{"compound": "BHBr₂ adsorbate on Mo(110)", "method": "r2SCAN+rVV10//rev-vdW-DF2", "remark": "the same calculation in rev-vdW-DF2 missed its lab check on binding energies; some starts fell apart, so it may be short-lived", "ΔG of adsorption at 200 °C and a pressure of 10 Pa, harmonic adsorbate model [eV]": -1.74, "ΔG of adsorption at 300 °C and a pressure of 10 Pa, harmonic adsorbate model [eV]": -1.48, "ΔG of adsorption at 400 °C and a pressure of 10 Pa, harmonic adsorbate model [eV]": -1.22}